indium nitride (InN), (10-10) surface, 9.2 Å thick layer by HSE → calculated minimum direct band gap 0.996 eV; vs measured: bulk InN (P63mc): band gap = 0.7 eV (300 K, direct)
NpAu2Si2 (space group I4/mmm, #139), (100) surface, 4.2 Å thick layer by LDA → magnetization M 0.8 μB per atom
FeSbSe (space group P21/c, #14) by r²SCAN → a-axis lattice constant 6.204 Å, cell parameter along the b axis 6.099 Å, length of lattice vector c 6.211 Å, mass density 7.898 g/cm^3, nearest-neighbor distance averaged over all atoms 2.398 Å, angle between the a and c axes of the conventional cell 113.3 °; vs measured: density = 7.65 g/cm³ (arsenopyrite type, 298 K, X-ray density)
LiCu3MnSe4 (space group P-43m, #215), neutral manganese vacancy (V_Mn), calculated in a cell of 36 atoms by HSE → M_tot per cell 5.001 μB, highest spin magnetic moment among all atomic sites 3.830 μB
Sr2In2O5 (space group C2/m, #12) by GGA-PBEsol (remark: without LO-TO splitting) → ω_max(Γ) 566 cm⁻¹
ZrTaC2 (space group Pmmn, #59) by optB88-vdW → electronic density of states near the Fermi level (within about 0.2 eV) 0.280 states/eV per atom
Ba6PtNi (space group P-31c, #163) by HSE → calculated bandgap 0.0 eV
SrHg2In2 (space group I4/mmm, #139), (100) surface, 6.9 Å thick layer by GGA-PBEsol → workfunction 3.8 eV
Hf3GaN (space group Cmcm, #63), (110) surface, 12.7 Å thick layer by GGA-PBEsol → surface formation energy 2.4 J m-2
orthorhombic beryllium silicon nitride (space group Pna21, #33), silicon-site tin (Sn_Si), 1 of 8 replaced by r²SCAN → ΔE_sub 4.6 eV
Hf2Te, (100) film, about 8 Å thick by GGA-PBEsol → electronic density of states near the Fermi level (within about 0.2 eV) 0.903 states/eV per atom
Sc6PtCu5 (space group Cmmm, #65), neutral interstitial hydrogen (H_i), 36-site supercell, all Δμ = 0 relative to the elemental phases by r²SCAN → formation enthalpy -0.4 eV
ZnN6 (space group C2, #5), nitrogen-site germanium (Ge_N) (site 6 of 8), 1 of 48 replaced by HSE → calculated largest Eg near the Fermi energy 2.070 eV, calculated E_LUMO − E_HOMO 2.070 eV, M_tot per cell 1 μB, highest spin magnetic moment among all atomic sites 0.220 μB
NbCo3Al2 (space group P4/mmm, #123), aluminum-site cadmium (Cd_Al), 1 of 8 replaced by r2SCAN+rVV10 → electronic density of states near the Fermi level (within about 0.4 eV) 0.601 states/eV per atom
Ti3NbCo8Al4 (space group Pm-3m, #221) by PBEsol+DMFT → largest long-lived d-shell local moment in the paramagnetic state 0.406 μB, highest instantaneous on-site magnetic moment of the d electrons 1.702 μB, QP mass enhancement 1.748
SnGeSi2O8 (space group P-4), neutral Si vacancy, 48-atom cell by r2SCAN+D3(BJ)-ATM → M_tot per cell 4 μB, highest spin magnetic moment among all atomic sites 0.912 μB